DFT results

formula, method, ΔE (vs. R-3 phase) [meV/atom]
lithium niobate-type ZnGeO3, DFT (LDA), 53.69